- CuAu-type In0.5Ga0.5As: r²SCAN+rVV10 net magnetization 0.0 Bohr magnetons per atom
- Sb2SeS2 [Pnma]: r²SCAN+rVV10 net magnetization 0.0 Bohr magnetons per atom
- GaBe2CuSe4 [I-42m]: r2SCAN meta-GGA net magnetization 0.0 Bohr magnetons per atom
- Ni2La2O5 [C2/c]: r²SCAN+U net magnetization 0.0 Bohr magnetons per atom
- forsterite (Mg2SiO4) [Pnma]: r²SCAN+rVV10 net magnetization 0.0 Bohr magnetons per atom
- MoTi3B4 [Pm]: r2SCAN meta-GGA net magnetization 0.0 Bohr magnetons per atom
- RuSrO4 [I41/a]: r2SCAN meta-GGA net magnetization 0.0 Bohr magnetons per atom
- CsS4 [Pbcm]: r²SCAN+rVV10 net magnetization 0.0 Bohr magnetons per atom
- NiTh2P2 [P63/mmc]: r2SCAN meta-GGA net magnetization 0.0 Bohr magnetons per atom
- Cu2SnSeS2 [Cmc21]: r2SCAN meta-GGA net magnetization 0.0 Bohr magnetons per atom
- ordered In0.5Al0.5N [Pmc21]: r2SCAN meta-GGA net magnetization 0.0 Bohr magnetons per atom
- Bi2NiO6 [P42/mnm]: r²SCANh (remark: the magnetic order is undecided) net magnetization 0.0 Bohr magnetons per atom
- Na2ZnGeO4 [Pc]: r2SCAN meta-GGA net magnetization 0.0 Bohr magnetons per atom
- GaCo2Sm2 [Immm]: r2SCAN meta-GGA (remark: 4f moments left out) net magnetization 0.5 Bohr magnetons per atom
- Nb6LiCl19 [Pmma]: r²SCAN+rVV10 net magnetization 0.0 Bohr magnetons per atom
- W2BiKO8 [C2/c]: r2SCAN meta-GGA net magnetization 0.0 Bohr magnetons per atom